Simulation summary

[r2SCAN] a-In–Ga–Zn–O with cation ratio In:Ga:Zn = 3:1:2, Zn atom (bonded to 4 O; 1.86 Å from the defect) at an O vacancy (charge +2; the missing O was bonded to 2 In and 2 Zn; nearest metals Zn at 1.9 Å, In at 2.2 Å, In at 2.3 Å, Zn at 2.5 Å and In at 3.6 Å) (remark: not checked against measurements; a learned potential made the glass; without the cell's charged background, about 0.2 eV higher per unit of positive charge; with the core hole its sign may differ): initial-state chemical shift of the Zn 1s binding energy from its mean in the defect-free film = 0.34 eV, defect-induced initial-state shift in the Zn 1s binding energy of the same atom = 0.27 eV
[r2SCAN] InGaZnO4 (amorphous), Zn atom (bonded to 4 O; 2.77 Å from the defect) at an O vacancy (charge +2; the missing O was bonded to 1 Ga and 2 Zn; nearest metals Zn at 1.9 Å, Ga at 2.1 Å, Zn at 2.6 Å, Zn at 2.8 Å and Zn at 3.3 Å) (remark: not checked against measurements; a learned potential made the glass; without the cell's charged background, about 0.2 eV higher per unit of positive charge; with the core hole its sign may differ): initial-state chemical shift of the Zn 1s binding energy from its mean in the defect-free film = 0.18 eV, defect-induced initial-state shift in the Zn 1s binding energy of the same atom = 0.25 eV
[r2SCAN] a-InZnO (In:Zn = 1:5), Zn atom (bonded to 4 O; 3.60 Å from the defect) at an O vacancy holding one H (charge -1; as H on metal; the missing O was bonded to 4 Zn; nearest metals Zn at 1.8 Å, Zn at 1.9 Å, Zn at 2.2 Å, Zn at 2.8 Å and Zn at 3.4 Å) (remark: not checked against measurements; a learned potential made the glass; it may ionize in a larger cell; metals trap two of the electrons, and in HSE06 such forms are almost never as stable as charge +1; without the cell's charged background, about 0.2 eV higher per unit of positive charge; with the core hole its sign may differ): initial-state chemical shift of the Zn 1s binding energy from its mean in the defect-free film = -0.14 eV, defect-induced initial-state shift in the Zn 1s binding energy of the same atom = -0.11 eV
[r2SCAN] a-In–Ga–Zn–O with cation ratio In:Ga:Zn = 1:1:4, Zn atom (bonded to 4 O; 3.51 Å from the defect) at interstitial H (charge -1; as H on metal; nearest metals Zn at 1.7 Å, Zn at 1.7 Å, In at 2.8 Å, Ga at 3.0 Å and Zn at 3.4 Å) (remark: not checked against measurements; a learned potential made the glass; usually not the lowest form at this charge; without the cell's charged background, about 0.2 eV higher per unit of positive charge; with the core hole its sign may differ): initial-state chemical shift of the Zn 1s binding energy from its mean in the defect-free film = 0.24 eV, defect-induced initial-state shift in the Zn 1s binding energy of the same atom = 0.04 eV
[r2SCAN] a-In–Ga–Zn–O with cation ratio In:Ga:Zn = 1:1:2, Zn atom (bonded to 5 O; to 4 O without the defect; 2.44 Å from the defect) at interstitial H (charge -1; as a hydroxyl; nearest metals Zn at 2.4 Å, Zn at 2.5 Å, Zn at 2.6 Å, In at 2.8 Å and Zn at 3.1 Å) (remark: not checked against measurements; a learned potential made the glass; it may ionize in a larger cell; metals trap two of the electrons, and in HSE06 such forms are almost never as stable as charge +1; without the cell's charged background, about 0.2 eV higher per unit of positive charge; with the core hole its sign may differ): initial-state chemical shift of the Zn 1s binding energy from its mean in the defect-free film = -0.16 eV, defect-induced initial-state shift in the Zn 1s binding energy of the same atom = -0.06 eV
[r2SCAN] a-In–Ga–Zn–O with cation ratio In:Ga:Zn = 2:1:3, Zn atom (bonded to 4 O; 3.53 Å from the defect) at an O vacancy holding two H (charge +2; as one H on metal and a hydroxyl; the missing O was bonded to 1 In and 2 Zn; nearest metals Zn at 1.9 Å, In at 2.2 Å, Zn at 2.4 Å, In at 3.1 Å and Zn at 3.6 Å) (remark: not checked against measurements; a learned potential made the glass; without the cell's charged background, about 0.2 eV higher per unit of positive charge; with the core hole its sign may differ): initial-state chemical shift of the Zn 1s binding energy from its mean in the defect-free film = 0.21 eV, defect-induced initial-state shift in the Zn 1s binding energy of the same atom = 0.15 eV
[r2SCAN] a-In–Ga–Zn–O with cation ratio In:Ga:Zn = 1:3:6, Zn atom (bonded to 5 O; 3.74 Å from the defect) at an O vacancy holding two H (charge +2; as one H on metal and a hydroxyl; the missing O was bonded to 1 In, 1 Ga and 2 Zn; nearest metals Ga at 1.9 Å, Zn at 2.0 Å, Zn at 2.2 Å, In at 3.1 Å and Ga at 3.5 Å) (remark: not checked against measurements; a learned potential made the glass; without the cell's charged background, about 0.2 eV higher per unit of positive charge; with the core hole its sign may differ): initial-state chemical shift of the Zn 1s binding energy from its mean in the defect-free film = -0.01 eV, defect-induced initial-state shift in the Zn 1s binding energy of the same atom = 0.06 eV
[r2SCAN] a-In–Ga–Zn–O with cation ratio In:Ga:Zn = 4:2:3, Zn atom (bonded to 4 O; 3.26 Å from the defect) at interstitial H (charge +1; as a hydroxyl; nearest metals Ga at 2.3 Å, Zn at 2.4 Å, Ga at 2.8 Å, In at 3.1 Å and Zn at 3.2 Å) (remark: not checked against measurements; a learned potential made the glass; without the cell's charged background, about 0.2 eV higher per unit of positive charge; with the core hole its sign may differ): initial-state chemical shift of the Zn 1s binding energy from its mean in the defect-free film = 0.35 eV, defect-induced initial-state shift in the Zn 1s binding energy of the same atom = -0.03 eV
[r2SCAN] a-In–Ga–Zn–O with cation ratio In:Ga:Zn = 1:2:1, Zn atom (bonded to 4 O; 2.72 Å from the defect) at an O vacancy holding two H (charge 0; as two H on metals; the missing O was bonded to 3 In; nearest metals In at 2.1 Å, In at 2.1 Å, In at 2.1 Å, Ga at 3.2 Å and Zn at 3.7 Å) (remark: not checked against measurements; a learned potential made the glass; with the core hole its sign may differ): initial-state chemical shift of the Zn 1s binding energy from its mean in the defect-free film = -0.39 eV, defect-induced initial-state shift in the Zn 1s binding energy of the same atom = -0.02 eV
[r2SCAN] a-In–Ga–Zn–O with cation ratio In:Ga:Zn = 1:3:2, Zn atom (bonded to 4 O; 2.77 Å from the defect) at interstitial H (charge +1; as a hydroxyl; nearest metals Ga at 2.4 Å, Zn at 2.5 Å, Zn at 2.8 Å, Zn at 2.9 Å and Zn at 2.9 Å) (remark: not checked against measurements; a learned potential made the glass; without the cell's charged background, about 0.2 eV higher per unit of positive charge; with the core hole its sign may differ): initial-state chemical shift of the Zn 1s binding energy from its mean in the defect-free film = -0.12 eV, defect-induced initial-state shift in the Zn 1s binding energy of the same atom = 0.11 eV
[r2SCAN] a-In–Ga–Zn–O with cation ratio In:Ga:Zn = 2:1:2, Zn atom (bonded to 4 O; 3.90 Å from the defect) at interstitial H (charge -1; as H on metal; nearest metals Zn at 1.8 Å, In at 1.8 Å, Zn at 3.0 Å, Ga at 3.0 Å and In at 3.0 Å) (remark: not checked against measurements; a learned potential made the glass; usually not the lowest form at this charge; includes a lasting rearrangement of the glass; without the cell's charged background, about 0.2 eV higher per unit of positive charge; with the core hole its sign may differ): initial-state chemical shift of the Zn 1s binding energy from its mean in the defect-free film = -0.10 eV, defect-induced initial-state shift in the Zn 1s binding energy of the same atom = 0.10 eV
[r2SCAN] a-InZnO (In:Zn = 1:1), Zn atom (bonded to 4 O; to 5 O without the defect; 2.03 Å from the defect) at interstitial H (charge -1; as a hydroxyl; nearest metals Zn at 2.0 Å, In at 2.4 Å, In at 2.7 Å, In at 2.7 Å and In at 3.0 Å) (remark: not checked against measurements; a learned potential made the glass; metals trap two of the electrons, and in HSE06 such forms are almost never as stable as charge +1; without the cell's charged background, about 0.2 eV higher per unit of positive charge; with the core hole its sign may differ): initial-state chemical shift of the Zn 1s binding energy from its mean in the defect-free film = 0.20 eV, defect-induced initial-state shift in the Zn 1s binding energy of the same atom = 0.12 eV
[r2SCAN] a-InZnO (In:Zn = 1:2), Zn atom (bonded to 4 O; 2.49 Å from the defect) at interstitial H (charge -1; as a hydroxyl; nearest metals Zn at 2.5 Å, Zn at 2.5 Å, Zn at 2.7 Å, In at 2.9 Å and Zn at 3.1 Å) (remark: not checked against measurements; a learned potential made the glass; it may ionize in a larger cell; metals trap two of the electrons, and in HSE06 such forms are almost never as stable as charge +1; includes a lasting rearrangement of the glass; without the cell's charged background, about 0.2 eV higher per unit of positive charge; with the core hole its sign may differ): initial-state chemical shift of the Zn 1s binding energy from its mean in the defect-free film = 0.29 eV, defect-induced initial-state shift in the Zn 1s binding energy of the same atom = 0.19 eV
[r2SCAN] amorphous In-Zn oxide (In:Zn = 1:3), Zn atom (bonded to 4 O; 2.67 Å from the defect) at interstitial H (charge -1; as H on metal; nearest metals In at 2.0 Å, In at 2.1 Å, Zn at 2.4 Å, Zn at 2.6 Å and Zn at 2.7 Å) (remark: not checked against measurements; a learned potential made the glass; usually not the lowest form at this charge; without the cell's charged background, about 0.2 eV higher per unit of positive charge; with the core hole its sign may differ): initial-state chemical shift of the Zn 1s binding energy from its mean in the defect-free film = 0.05 eV, defect-induced initial-state shift in the Zn 1s binding energy of the same atom = -0.13 eV
[r2SCAN] a-In–Ga–Zn–O with cation ratio In:Ga:Zn = 2:1:1, Zn atom (bonded to 3 O and 1 H; to 4 O without the defect; 1.81 Å from the defect) at an O vacancy holding one H (charge +1; as H on metal; the missing O was bonded to 2 In and 2 Zn; nearest metals Zn at 1.8 Å, Zn at 2.0 Å, In at 2.3 Å, In at 2.6 Å and Ga at 3.4 Å) (remark: not checked against measurements; a learned potential made the glass; without the cell's charged background, about 0.2 eV higher per unit of positive charge; with the core hole its sign may differ): initial-state chemical shift of the Zn 1s binding energy from its mean in the defect-free film = 0.64 eV, defect-induced initial-state shift in the Zn 1s binding energy of the same atom = 0.73 eV
[r2SCAN] a-In–Ga–Zn–O with cation ratio In:Ga:Zn = 4:1:1, Zn atom (bonded to 4 O; 3.59 Å from the defect) at an O vacancy holding one H (charge -1; as H on metal; the missing O was bonded to 4 In; nearest metals Ga at 1.7 Å, In at 1.7 Å, In at 1.8 Å, In at 3.2 Å and Zn at 3.6 Å) (remark: not checked against measurements; a learned potential made the glass; it may ionize in a larger cell; metals trap two of the electrons, and in HSE06 such forms are almost never as stable as charge +1; without the cell's charged background, about 0.2 eV higher per unit of positive charge; with the core hole its sign may differ): initial-state chemical shift of the Zn 1s binding energy from its mean in the defect-free film = 0.01 eV, defect-induced initial-state shift in the Zn 1s binding energy of the same atom = -0.09 eV